Calculated properties

AB-type thermal ALD cycle for Ru on Ru(0001) (A = Ru(cod)(CO)3, B = O3), doses: 10 Pa for 2 s then 100 Pa for 10 s, with 5 s purges, cod: 1,5-cyclooctadiene | a mean-field microkinetic model on optB88-vdW//rev-vdW-DF2 (worse than guessing on published processes) (remark: this model missed its lab check; the model has no sink for the precursor's carbon, so any that stays limits growth; self-limited growth; the cycles swing, perhaps falsely, and their mean is taken) | net per-cycle Ru growth at 400 °C: 1.2 atoms/nm²